Relaxed structures from a DFT study of ZrO2 (Pca21); polar orthorhombic structure, axes b < c < a, in tension along [100]

They can include metastable forms, forms that only their symmetry keeps from distorting, and reference structures, such as a clean host or a free molecule. Many lattices were held, and may come from another functional.

The crystal (ZrO2), relaxed in r2SCAN with its tensile strain held at 1% and its other strains free:
{"group": "Pca2_1", "cell": {"a": 5.339, "b": 5.058, "c": 5.09}, "sites": [["O", "4a", 0.1343, 0.0669, 0.6076], ["O", "4a", 0.2272, 0.5357, 0.9998], ["Zr", "4a", 0.0311, 0.2664, 0.2496]]}

The crystal (ZrO2), relaxed in r2SCAN with its tensile strain held at 2.5% and its other strains free:
{"group": "Pca2_1", "cell": {"a": 5.418, "b": 5.039, "c": 5.08}, "sites": [["O", "4a", 0.1348, 0.0648, 0.6069], ["O", "4a", 0.2223, 0.5338, 0.999], ["Zr", "4a", 0.032, 0.2661, 0.2511]]}

The crystal (ZrO2), relaxed in r2SCAN with its tensile strain held at 7.5% and its other strains free:
{"group": "Pca2_1", "cell": {"a": 5.682, "b": 5.012, "c": 5.221}, "sites": [["O", "4a", 0.1502, 0.4761, 0.9651], ["O", "4a", 0.1505, 0.0233, 0.6059], ["Zr", "4a", 0.0593, 0.2499, 0.286]]}

The crystal (ZrO2), relaxed in r2SCAN with its tensile strain held at 3.75% and its other strains free:
{"group": "Pca2_1", "cell": {"a": 5.484, "b": 5.028, "c": 5.076}, "sites": [["O", "4a", 0.1357, 0.0619, 0.6055], ["O", "4a", 0.2167, 0.5309, 0.9982], ["Zr", "4a", 0.0329, 0.2653, 0.2533]]}

The crystal (ZrO2), relaxed in r2SCAN with its tensile strain held at 4.37% and its other strains free:
{"group": "Pca2_1", "cell": {"a": 5.517, "b": 5.024, "c": 5.077}, "sites": [["O", "4a", 0.1365, 0.0597, 0.6045], ["O", "4a", 0.2128, 0.5286, 0.9974], ["Zr", "4a", 0.0337, 0.2647, 0.2551]]}

The crystal (ZrO2), relaxed in r2SCAN with its tensile strain held at 6.25% and its other strains free:
{"group": "Pca2_1", "cell": {"a": 5.616, "b": 5.04, "c": 5.209}, "sites": [["O", "4a", 0.1542, 0.4773, 0.9694], ["O", "4a", 0.1546, 0.022, 0.6016], ["Zr", "4a", 0.0545, 0.2499, 0.286]]}

The crystal (ZrO2), relaxed in r2SCAN with its tensile strain held at 5.63% and its other strains free:
{"group": "Pca2_1", "cell": {"a": 5.583, "b": 5.022, "c": 5.089}, "sites": [["O", "4a", 0.1394, 0.0528, 0.6019], ["O", "4a", 0.2015, 0.5207, 0.9943], ["Zr", "4a", 0.0366, 0.2623, 0.2607]]}

The crystal (ZrO2), relaxed in r2SCAN with its tensile strain held at 5.32% and its other strains free:
{"group": "Pca2_1", "cell": {"a": 5.567, "b": 5.021, "c": 5.084}, "sites": [["O", "4a", 0.1384, 0.0549, 0.6024], ["O", "4a", 0.2049, 0.5233, 0.9956], ["Zr", "4a", 0.0355, 0.2631, 0.259]]}

The crystal (ZrO2), relaxed in r2SCAN with its tensile strain held at 5% and its other strains free:
{"group": "Pca2_1", "cell": {"a": 5.55, "b": 5.022, "c": 5.08}, "sites": [["O", "4a", 0.1378, 0.0567, 0.6031], ["O", "4a", 0.208, 0.5255, 0.9965], ["Zr", "4a", 0.0347, 0.2637, 0.2574]]}

The crystal (ZrO2), relaxed in PBEsol with its tensile strain held at 1% and its other strains free:
{"group": "Pca2_1", "cell": {"a": 5.31, "b": 5.035, "c": 5.062}, "sites": [["O", "4a", 0.133, 0.0697, 0.6095], ["O", "4a", 0.2303, 0.538, 0.9996], ["Zr", "4a", 0.0319, 0.2673, 0.2479]]}

The crystal (ZrO2), relaxed in PBEsol with its tensile strain held at 2.5% and its other strains free:
{"group": "Pca2_1", "cell": {"a": 5.389, "b": 5.013, "c": 5.05}, "sites": [["O", "4a", 0.1329, 0.0687, 0.61], ["O", "4a", 0.227, 0.5371, 0.9984], ["Zr", "4a", 0.0328, 0.2673, 0.2486]]}

The crystal (ZrO2), relaxed in PBEsol with its tensile strain held at 5% and its other strains free:
{"group": "Pca2_1", "cell": {"a": 5.521, "b": 4.987, "c": 5.039}, "sites": [["O", "4a", 0.1345, 0.0636, 0.6074], ["O", "4a", 0.2169, 0.5324, 0.9971], ["Zr", "4a", 0.0344, 0.2661, 0.2524]]}

The crystal (ZrO2), relaxed in PBEsol with its tensile strain held at 7.5% and its other strains free:
{"group": "Pca2_1", "cell": {"a": 5.652, "b": 4.999, "c": 5.188}, "sites": [["O", "4a", 0.1524, 0.5232, 0.9668], ["O", "4a", 0.1529, 0.9774, 0.6044], ["Zr", "4a", 0.0576, 0.7501, 0.2858]]}

The crystal (ZrO2), relaxed in PBEsol with its tensile strain held at 3.75% and its other strains free:
{"group": "Pca2_1", "cell": {"a": 5.455, "b": 4.998, "c": 5.042}, "sites": [["O", "4a", 0.1336, 0.0667, 0.609], ["O", "4a", 0.2228, 0.5354, 0.998], ["Zr", "4a", 0.0335, 0.2669, 0.2501]]}

The crystal (ZrO2), relaxed in PBEsol with its tensile strain held at 4.37% and its other strains free:
{"group": "Pca2_1", "cell": {"a": 5.488, "b": 4.992, "c": 5.04}, "sites": [["O", "4a", 0.1341, 0.5653, 0.6083], ["O", "4a", 0.22, 0.034, 0.9975], ["Zr", "4a", 0.034, 0.7666, 0.2511]]}

The crystal (ZrO2), relaxed in PBEsol with its tensile strain held at 6.88% and its other strains free:
{"group": "Pca2_1", "cell": {"a": 5.62, "b": 4.989, "c": 5.065}, "sites": [["O", "4a", 0.1399, 0.9485, 0.6032], ["O", "4a", 0.1975, 0.4814, 0.9916], ["Zr", "4a", 0.0395, 0.7384, 0.2622]]}

The crystal (ZrO2), relaxed in PBEsol with its tensile strain held at 6.57% and its other strains free:
{"group": "Pca2_1", "cell": {"a": 5.603, "b": 4.985, "c": 5.052}, "sites": [["O", "4a", 0.1381, 0.0554, 0.6041], ["O", "4a", 0.2037, 0.5235, 0.994], ["Zr", "4a", 0.0374, 0.2632, 0.2589]]}

The crystal (ZrO2), relaxed in PBEsol with its tensile strain held at 6.25% and its other strains free:
{"group": "Pca2_1", "cell": {"a": 5.587, "b": 4.984, "c": 5.047}, "sites": [["O", "4a", 0.1371, 0.0577, 0.6048], ["O", "4a", 0.2073, 0.5261, 0.9951], ["Zr", "4a", 0.0365, 0.2641, 0.2571]]}

The crystal (ZrO2), relaxed in PBEsol with its tensile strain held at 5.63% and its other strains free:
{"group": "Pca2_1", "cell": {"a": 5.554, "b": 4.983, "c": 5.04}, "sites": [["O", "4a", 0.1353, 0.0616, 0.6067], ["O", "4a", 0.2134, 0.5303, 0.9963], ["Zr", "4a", 0.0352, 0.2655, 0.254]]}

The crystal (ZrO2), relaxed in RPBE with its tensile strain held at 1% and its other strains free:
{"group": "Pca2_1", "cell": {"a": 5.442, "b": 5.121, "c": 5.163}, "sites": [["O", "4a", 0.1382, 0.0572, 0.6], ["O", "4a", 0.2129, 0.5271, 0.0015], ["Zr", "4a", 0.0313, 0.2635, 0.2555]]}

The crystal (ZrO2), relaxed in RPBE with its tensile strain held at 2.5% and its other strains free:
{"group": "Pca2_1", "cell": {"a": 5.523, "b": 5.117, "c": 5.173}, "sites": [["O", "4a", 0.1408, 0.0499, 0.5978], ["O", "4a", 0.1995, 0.5181, 0.9975], ["Zr", "4a", 0.0343, 0.2609, 0.2617]]}

The crystal (ZrO2), relaxed in RPBE with its tensile strain held at 1.75% and its other strains free:
{"group": "Pca2_1", "cell": {"a": 5.483, "b": 5.117, "c": 5.164}, "sites": [["O", "4a", 0.139, 0.0545, 0.599], ["O", "4a", 0.2076, 0.5239, 0.0003], ["Zr", "4a", 0.0321, 0.2626, 0.2577]]}

The crystal (ZrO2), relaxed in RPBE with its tensile strain held at 1.38% and its other strains free:
{"group": "Pca2_1", "cell": {"a": 5.463, "b": 5.119, "c": 5.163}, "sites": [["O", "4a", 0.1385, 0.0559, 0.5995], ["O", "4a", 0.2104, 0.5256, 0.001], ["Zr", "4a", 0.0316, 0.2631, 0.2565]]}

The crystal (ZrO2), relaxed in RPBE with its tensile strain held at 2.13% and its other strains free:
{"group": "Pca2_1", "cell": {"a": 5.503, "b": 5.116, "c": 5.166}, "sites": [["O", "4a", 0.1397, 0.0527, 0.5985], ["O", "4a", 0.2043, 0.5217, 0.9993], ["Zr", "4a", 0.0329, 0.262, 0.2592]]}
